an SnS-type monolayer of GeSe, at -4% biaxial strain, uniform polarization reversal at fixed lattice, s is the path length over all atoms by r2SCAN+rVV10 (remark: not checked against measurements) → polar displacement of the metal atoms along the armchair direction at s = 0.14 Å 0.40 Å, polar displacement of the metal atoms along the armchair direction at s = 0.32 Å 0.27 Å, polar displacement of the metal atoms along the armchair direction at s = 0.49 Å 0.14 Å, polar displacement of the metal atoms along the armchair direction at s = 0.65 Å 0.03 Å, polar displacement of the metal atoms along the armchair direction at s = 0.86 Å 0.00 Å